DFT results

formula  symmetry  method  result
trigonal RhSrTeO6  P312, No. 149  r²SCAN  electric field gradient (EFG) V_zz at strontium nuclei -5.42 ×10²¹ V/m²; η_Q(Sr) 0.18; unsigned quadrupole coupling constant (QCC) of Sr 40.0 MHz; position of the highest-frequency peak in the strontium NQR spectrum 6.64 MHz; electric field gradient (EFG) V_zz at rhodium nuclei -18.4 ×10²¹ V/m²; η_Q(Rh) 0.22
cubic CrRb3F6  Fm-3m, No. 225  r2SCAN+U  electric field gradient (EFG) V_zz at chromium nuclei 0.00 ×10²¹ V/m²; electric field gradient (EFG) V_zz at fluorine nuclei 6.42 ×10²¹ V/m²; η_Q(F) 0.00
monoclinic InZnAu4  P2_1/m, No. 11  r²SCAN  electric field gradient (EFG) V_zz at zinc nuclei -3.67 ×10²¹ V/m²; η_Q(Zn) 0.98; unsigned quadrupole coupling constant (QCC) of Zn 10.8 MHz; position of the highest-frequency peak in the zinc NQR spectrum 2.88 MHz; electric field gradient (EFG) V_zz at indium nuclei 4.12 ×10²¹ V/m²; η_Q(In) 0.53
monoclinic Be2TlKCl6  C2/c, No. 15  r2SCAN+rVV10  electric field gradient (EFG) V_zz at potassium nuclei -1.32 ×10²¹ V/m²; η_Q(K) 0.66; unsigned quadrupole coupling constant (QCC) of K 1.92 MHz; position of the highest-frequency peak in the potassium NQR spectrum 1.03 MHz; electric field gradient (EFG) V_zz at thallium nuclei -7.00 ×10²¹ V/m²; η_Q(Tl) 0.88